Simulation summary

Calculations on monoclinic MgPb2I6 (C2/m) with r2SCAN+D3(BJ) yield a lowest optical phonon at the zone centre (negative if imaginary) of 15.30 cm⁻¹.
With PET-OMat-S (machine-learned potential), we obtain for hexagonal Lu4SnC2As (P-6m2) a volume of 20 Å³/atom.
With rev-vdW-DF2, we obtain for Pb2CdS2Se (P3m1) a volume of 26 Å³/atom.
Calculations on Ti2PdNi3Al2 (P-4m2) with PET-OMat-S (machine-learned potential) (remark: without LO-TO splitting) yield a top optical phonon of 324 cm-1.
Calculations on HfSc3In4 (I4/mmm) with hybrid DFT (HSE06) yield a theoretical band gap of 0.0 eV.
Calculations on rhombohedral Rb2BaSnI6 (R3) with DFT (PBEsol) yield an energy of formation of -1.4 eV/atom.
Calculations on tetragonal Mn2VAl3 (P4/mmm) with DFT (PBEsol) yield a volume of 13 Å³/atom.
Calculations on rhombohedral CdBe3Se3Te (R3m) with DFT (PBEsol) yield an elastic Debye temperature of 307.5 K.
Calculations on tetragonal WTi4C5 (I4/m) with DFT (r2SCAN) yield a density of states within about 0.2 eV of the Fermi level of 0.263 states/eV per atom.
With rMS-RPBEl, we obtain for cubic Be4Te3O (P-43m) a volume of 18 Å³/atom.
With DFT (PBEsol), we obtain for tetragonal Cd4SSe2Te (I-42m) a lowest optical phonon at the zone centre (negative if imaginary) of 40.35 cm⁻¹.
Calculations on Au2Ag2In (C2/m) with rMS-RPBEl yield a volume of 18 Å³/atom.
Calculations on tetragonal In2SbSe (P4/mmm) (on the lattice of In2SbTe) with MS2 yield a density of states within about 0.2 eV of the Fermi level of 0.381 states/eV per atom and a mean Fermi velocity of 8.828 10⁵ m/s.
Calculations on tetragonal Cs2HgSnSe4 (I-4) with PET-OMAD-S (machine-learned potential) yield a lowest optical phonon at the zone centre (negative if imaginary) of 22.37 cm⁻¹.
Calculations on rhombohedral Sc2ZnGeO6 (R3) with SevenNet-l3i5 (machine-learned potential) yield a lowest optical phonon at the zone centre (negative if imaginary) of 63.36 cm⁻¹.
Calculations on trigonal SnGe3Si8 (P3m1) with DFT (PBEsol) yield a volume of 22 Å³/atom.
Calculations on MgSc3C (Pm-3m) with PET-OMAD-S (machine-learned potential) yield a bulk modulus of 85 GPa.
Calculations on LaCo2SiAs (I4mm) with DFT (PBEsol) yield a lowest optical phonon at the zone centre (negative if imaginary) of 139.6 cm⁻¹.
Calculations on tetragonal Ir4Ni2AlIn5 (I4/mmm) with DFT (LDA) yield a volume of 15 Å³/atom.
Calculations on trigonal AuPt2 (P-3m1) with PET-OMAD-S (machine-learned potential) (remark: without LO-TO splitting) yield a top optical phonon of 155 cm-1.
Calculations on monoclinic MgZn3S2Te2 (Pm) with HISS+SOC yield a theoretical band gap of 2.0 eV.
Calculations on orthorhombic Sc4Se3SCl4 (Fmm2) with r2SCAN+rVV10 yield a volume of 24 Å³/atom.
With DFT (r2SCAN), we obtain for rhombohedral NaCa2InCl6 (R3) a static permittivity of 10.
With hybrid DFT (HSE06), we obtain for cubic CdBr2 (Fm-3m) a volume of 28 Å³/atom.
With DFT (r2SCAN), we obtain for triclinic Sc4La3BiO12 (P1) (-1% biaxial strain in the (001) plane) a longest distance from O to its first shell of neighbours of 2.458 Å and a strain normal to the (001) plane of 0.698 %.
Calculations on trigonal MoPtTe4 (P-3m1) with r2SCAN+SOC (remark: doubtful: the run may have ended in a false, metastable or unconverged electronic or spin state) yield a density of states within about 0.2 eV of the Fermi level of 0.638 states/eV per atom and a largest spin moment on one atom of 0.024 μB.
Calculations on monoclinic InZn (C2/m) with HISS+SOC yield a density of states within about 0.2 eV of the Fermi level of 0.279 states/eV per atom and a mean Fermi velocity of 15.76 10⁵ m/s.
Calculations on monoclinic In2CuGa3O6 (C2/m) with HSE12s yield a volume of 12 Å³/atom.
With hybrid DFT (HSE06), we obtain for Zr4C3O (Pm-3m) (remark: doubtful: the cell and its end members may not have kept one structure) an energy of mixing from ZrC and ZrO in the Fm-3m structure of -137.5 meV/atom.
Calculations on trigonal Sn2SiGe3 (P3m1) with HSE03 yield a theoretical band gap of 0.0 eV.
With hybrid DFT (HSE06), we obtain for orthorhombic Cs2TiSe3 (Cmcm) (+2% biaxial strain in the (010) plane) a theoretical band gap of 2.0 eV.
Calculations on trigonal Hf3SSe2Te3 (P3m1) (-4.5% biaxial strain in the (0001) plane, other dimensions held) with rVV10 (remark: without LO-TO splitting) yield a top optical phonon of 301 cm-1.